Formula	Space group	System	Theory	Remark	Result
HfSiO4	I41/amd	Cu on Hf's site, charge 0, spin 3/2, about Cs symmetry, nucleus: O with 1 Si at 1.67 Å and 1 Hf at 2.15 Å, 2.88 Å from the atom with the most spin	HSE	a lower, rearranged state exists; the ground state is unsure	oxygen-17 hyperfine interaction tensor eigenvalue closest to zero 22.1 MHz; oxygen-17 hyperfine interaction tensor eigenvalue with the middle absolute value 22.4 MHz; ¹⁷O principal hyperfine coupling constant (largest in magnitude) -95.3 MHz; core correction A1c to the ¹⁷O Fermi-contact hyperfine coupling 32.7 MHz
the reaction Si2H6* + Br* → SiH3SiH2* + HBr* on Si-terminated TaSi2(10-12) precovered with 7.9 Br per nm²	-	1.53 nm² cell	r2SCAN+rVV10//rev-vdW-DF2	the same calculation in rev-vdW-DF2 missed its lab check on clean surfaces' barriers; the layer has a lower arrangement that the search missed; the barrier may be too high, as the path starts above the reactants' lowest state; the surface itself rearranges; the layer rearranges into a higher form than its reference, and a lower one may exist; may include a further rebuilding of the surface; the clean surface was searched harder than the layer; it binds differently on the clean surface	change in apparent activation energy relative to the clean surface, both measured from the gas phase 3.17 eV
aqueous SiH(OH)2-H + HF2⁻ reaction (Si-H bond broken)	-	3 further explicit waters, etchant at 1 mol/L, associative path	PBE0-D3(BJ)/SMD//B3LYP-D4	this method missed its lab check; the change with temperature is unreliable	log10 of the pseudo-first-order Eyring rate constant per bond in s⁻¹ at 80 °C and 1 mol/L etchant 4.1
rhombohedral LaAlO3	-	N_{O}–N_{O} center, charge +1, C1 symmetry	RPBE at r2SCAN's lattice	-	d(N–N) at the defect 1.420 Å
hydroxylated α-Al2O3(0001) (15.3 bridging OH/nm²)	-	band of the symmetric Si-O stretch of O bonded to C and Si (the lower in wavenumber of 2 such; one mode per cell) at the reacting site after the step O-H* + SiPh(OMe)3 → O-SiPh(OMe)2* + MeOH, 1.4 nm² cell	GGA-PBEsol	the product may have lower forms	d_avg of the bonds involved in the stretching mode 1.665 Å
hydrogen-terminated silicon (100)-(2×1) with one hydrogen atom at each end of every dimer	-	band of the twist of CH2 bonded to two C (mixed with the rock of CH3 bonded to C; one mode per cell) at the reacting site after the step Si-H* + Ru(EtCp)(dmpd) → Si-Ru(EtCp)* + Hdmpd (dmpd = 2,4-dimethylpentadienyl), 1.2 nm² cell	GGA-PBEsol	the product may have lower forms	harmonic vibrational wavenumber ν̃ 1225 1/cm
NbC	No. 225	Ni_{C} center	r²SCAN	-	QTAIM atomic charge q(Ni) -1.08 e; Ni site moment, m(Ni) 0 μB; defect relaxation volume 6.7 Å3; nearest Ni–Nb separation 2.39 Å
AlN	-	Ti_{Al}–Y_{Al} center, charge +1, atom: Y with 5 N at 2.15 to 2.96 Å, part of the defect	r2SCAN ΔSCF	such values missed their lab check, which had only other elements	Y 3d binding energy minus that of yttrium substituting for aluminum in charge state 0 0.64 eV; initial-state term of ΔEB(Y 3d) (reference: Y on the Al site, defect charge 0) 0.68 eV; Y 3d XPS shift due to final-state effects (referenced to yttrium substituting for aluminum in the 0 charge state) -0.04 eV
an uncharged 180° domain wall in an SnS-type monolayer of GeSe	-	at +2% strain along the armchair axis with the other axis held, started between two rows, two walls per 6 cells	r2SCAN+rVV10	not checked against measurements; the wall may be at a saddle, and functionals differ widely	wall line energy γDW (negative values indicate a preference for stripes) 165.75 meV/Å; polar displacement ratio u_max/u0 (peak between walls over uniform layer) 1.01
bare Ni(111)	-	ordered monolayer of the carboxylic acid C3H6O2 (R-COOH → RCOO* + ½ H2, R = ethyl), 4.81 molecules per nm², 1 per cell	optB88-vdW on rev-vdW-DF2 geometries	not checked against measurements	grafting energy per molecule from the vapour onto the ungrafted surface (favourable when negative) -1.18 eV
(110) face of bare tungsten	-	ordered monolayer of the carboxylic acid C7HF5O2 (R-COOH → RCOO* + ½ H2, R = pentafluorophenyl), 4.04 molecules per nm², 2 per cell	rev-vdW-DF2	this kind of calculation missed its lab check	monolayer thickness (top atom of the uncoated surface to top atom of the molecules, excluding H) 8.4 Å
GaN	-	B_{Ga}–Mn_{Ga} center, charge +2, spin 1, about Cs symmetry, nucleus: Ga with 4 N at 1.93 to 2.02 Å, 3.2 Å from the atom with the most spin, mean of 2 alike	HSE	-	⁶⁹Ga quadrupole coupling constant 24.3 MHz; quadrupolar asymmetry parameter ηQ 0.06; Voronoi atomic spin population ρ 0.006 electrons; PAW-sphere s spin population of the atom 0.002 electrons; site-projected net spin of p character (PAW sphere) 0.004 electrons
In-Ga-Zn oxide (amorphous, 1:3:2 metal atomic ratio)	-	Zn atom (neighbours O at 1.90, 1.95, 1.96 and 2.05 Å; nearest metal Ga at 2.79 Å; 2.31 Å from the defect) at an O vacancy (charge +2; the missing O was bonded to 1 In, 2 Ga and 1 Zn; nearest metals In at 2.1 Å, Zn at 2.3 Å, Ga at 2.4 Å, Ga at 2.4 Å and In at 2.8 Å)	HSE06 on r2SCAN geometries	such values missed their lab check; a learned potential made the glass	zinc-67 quadrupolar coupling C_Q 28.4 MHz; ηQ 0.50
stibnite Sb2S3	Pnma	interstitial Mo	r2SCAN+rVV10	this charge state isn't settled	nearest-neighbour Mo–S distance, charge state +6 2.17 Å; nearest-neighbour Mo–S distance, charge state +4 2.27 Å; nearest-neighbour Mo–S distance, charge state +3 2.44 Å; nearest-neighbour Mo–S distance, charge state -1 2.30 Å; nearest-neighbour Mo–S distance, charge state -2 2.42 Å; nearest-neighbour Mo–S distance, charge state -3 2.46 Å
In-Ga-Zn oxide (amorphous, 1:2:1 metal atomic ratio)	-	H on metal at interstitial H (charge -1)	HSE06 on r2SCAN geometries	such values missed their lab check, which had only other elements; a learned potential made the glass; most sites include a lasting rearrangement of the glass; most sites probably have a lower form	mean abs(C_Q) of ²H over 3 sites coordinated by 1 In 0.059 MHz; ⟨abs(C_Q)⟩ of ²H over 3 sites bonded to 1 In and 1 Ga 0.080 MHz
amorphous indium zinc oxide with an atomic In:Zn ratio of 1:2	-	In atom (bonded to 6 O; 3.91 Å from the defect) at an O vacancy holding one H (charge +1; as H on metal; the missing O was bonded to 5 Zn; nearest metals Zn at 1.9 Å, Zn at 2.0 Å, Zn at 2.1 Å, Zn at 2.4 Å and Zn at 2.5 Å)	r²SCAN	such values missed their lab check, which had only other elements; a learned potential made the glass; the sign means little, as η is near 1	¹¹⁵In C_Q -135 MHz; ηQ 0.96
Hf-O bond cleavage in the Hf(OH)3-OAl(OH)2(H2O) cluster model of doped or mixed HfO2 by HCl in aqueous solution	-	3 further explicit waters, etchant at 1 mol/L, its parts already together, an alternative to the lowest path found, a path on which the metal first binds the new group	r2SCAN-D4/SMD//B3LYP-D4	this method missed its lab check; the metal has fewer neighbors than in many solids, so may react far more easily than its film; the metal may hold too few waters; ωB97M-V's barriers on metals are below measured ones; forms with a further bridge, which can be much lower, were left out	largest free energy barrier at 25 °C measured from the reactants or any preceding minimum 53.9 kJ/mol
HfZrO4	No. 7	Al_{Zr}–Y_{Hf} center, polar orthorhombic phase, Hf and Zr in alternate (001) planes, charge -1, spin 1/2, about C1 symmetry, nucleus: Zr with 7 O at 2.03 to 2.31 Å, 4.67 Å from the atom with the most spin	PBEsol on HSE06 geometries	this charge is never the stable one; the isotropic part is numerically unsure by about 3 MHz; the isotropic part lacks core polarization	a_iso(⁹¹Zr) -2.76 MHz
MgZn3Se4	No. 215	F_{i} center, an ordered alloy, with the pure elements as reservoirs	rev-vdW-DF2 with HSE06 band edges	a lower state may be missing; not checked against measurements	formation energy ΔEf with the Fermi level at the center of the bandgap -2.44 eV; equilibrium charge state for a mid-gap Fermi level -1 e
elementary step SiH4* → SiH3* + H* on the Cp-precovered (4.0 per nm²) Si-terminated CoSi2(111) surface	-	1.49 nm² cell	harmonic transition-state theory on RPBE//rev-vdW-DF2	the layer has a lower arrangement that the search missed; the barrier may be too high, as the path starts above the reactants' lowest state; the saddle has no imaginary mode on a rigid slab; the layer rearranges into a higher form than its reference, and a lower one may exist; DFT didn't follow the whole path	log10 of the reactive sticking coefficient at 300 °C, neglecting site blocking by the layer -14.9
Al2SbAs	P-4m2	interstitial N, an ordered alloy	HSE	-	nearest-neighbour N–Al distance, charge state +1 1.81 Å; nearest-neighbour N–Al distance, charge state 0 1.81 Å; nearest-neighbour N–Al distance, charge state -2 1.89 Å; nearest-neighbour N–Al distance, charge state -3 1.92 Å
monoclinic Ga2O3	-	Ge_{Ga}–N_{O} center, in its lowest form at each charge	DD-r2SCAN	the pair may not be bound; not checked against measurements	relaxation volume ΔV_rel of the +2 charge state, Fermi energy at the valence band edge 1.7 Å3; defect relaxation volume in charge state +2 at EF = E_CBM 16.1 Å3; slope of defect formation energy vs. (001) biaxial tensile strain, charge state +2, Fermi level at VBM -144 meV/%; strain derivative of the defect formation energy under uniaxial tension along [100], charge state +2, Fermi level at the VBM -92 meV/%
InGaZnO4	No. 10	Hf_{In}–Li_{Zn} center, Ga and Zn ordered in rows, charge +1, spin 1/2, on the In site with 6 O at a mean 2.19 Å, about C1 symmetry, nucleus: In with 6 O at 2.16 to 2.23 Å, 4.63 Å from the atom with the most spin	DD-PBE0 on HSE06 geometries	the isotropic part lacks core polarization	¹¹⁵In isotropic hyperfine constant -12.2 MHz; ¹¹⁵In anisotropic HF coupling A_aniso (A∥ = A_iso + 2A_aniso) 0.47 MHz
amorphous TiSi2O6 network	-	one CO2 molecule, at one cell's lowest site, centred 3.13 Å from the nearest atom of the undisturbed glass, closest contact O to Ti 2.54 Å	rev-vdW-DF2 on r2SCAN+rVV10 geometries	not checked against measurements; a learned potential made the glass; for the intact gas, which may also react with the glass	solution energy (relative to the free gas, negative if bound) -0.49 eV
Co	No. 194	B atoms randomly occupying interstitial sites, 6.2 per 100 lattice sites, begun with parallel moments	r2SCAN on PBEsol geometries	many defects may have changed form on relaxing; not fully relaxed; this functional tends to overestimate metals' moments	DOS at EF 0.75 states/(eV atom)
polar orthorhombic (Pca21) ZrO2 with S on 6.25% of the anion sites	-	stress-free, Zr32O60S4 cell	r2SCAN+rVV10	-	mean bond length around S 2.554 Å
a shorted capacitor of wurtzite Al0.67Sc0.33N (0001) between Pt(111) electrodes	-	8 cation planes thick, ordered alloy with zigzag chains of the rarer cation, fcc Pt strained to fit the film, abrupt single-domain model, with Al in place of the metal of the electrode's first plane at its top interface, polarized away from the top interface	r2SCAN+rVV10	not checked against measurements; an electrode reconstructed	Ez in the film (+z along the out-of-plane polarization) 0.2 MV/cm
SiH3SiH2 adsorbed on Ru/Si-terminated CsCl-type RuSi(110) precovered with 6.2 CO per nm²	-	0.97 nm² cell	RPBE//rev-vdW-DF2	the same calculation in rev-vdW-DF2 missed its lab check on clean surfaces	reaction energy of formation from gaseous SiH4 and gaseous H2 0.01 eV
La on Si's site with added H near the interface of nitrided SiO2 on the polar faces of 4H-SiC	-	2.9 Å into the 4H-SiC from interface 1, the Si face, (0001), of 4H-SiC against nitrided SiO2	r²SCAN	one site in one model; one charge is only metastable; a broken-symmetry spin state; not checked against measurements	defect level (+2/+1) above EV of 4H-SiC -0.28 eV
InP	-	Cd_{In}–S_{P} center, charge 0, atom: Cd with 3 P at 2.52 Å and 1 S at 2.70 Å, part of the defect	r²SCAN	-	ground-state q_Bader(Cd) 0.65 e
AlOF in amorphous form	-	ligand transfer F* + AlCl2(CH3) → Cl* + AlFCl(CH3), which hands Cl to a top Al atom (originally bonded to 4 F and 2 O), 1.39 nm² cell	r2SCAN+rVV10	this method missed its lab check on barriers; a lower path may exist; a more strongly bound state lies off this path; one site of one small amorphous model; the barrier may be largely the molecule's release from another site; the starting site has a lower form	effective activation energy Ea,eff (largest uphill climb from any state to a later one, desorption included) 1.83 eV
gas-phase dissociative ionization e⁻ + Sc(OH)(OiPr)2 → Sc(OH)(OiPr)⁺ + OiPr + 2 e⁻	-	-	B2GP-PLYP-D3(BJ)//ωB97X-D3(BJ)	not checked against measurements	thermochemical threshold Eth(0 K) 10.81 eV